{"compound": "trigonal Ti₂Pd₃Te₈Se₂", "space_group": "P3m1", "method": "rVV10", "density of states N(E) averaged over approximately E_F ± 0.4 eV [states/eV per atom]": 0.675}
{"compound": "monoclinic Ga₄S₃Te₃", "space_group": "Cm", "system": "sheet, 1 layer", "method": "HSE06+D3(BJ)", "density of states N(E) averaged over approximately E_F ± 0.2 eV [states/eV per atom]": 0.132}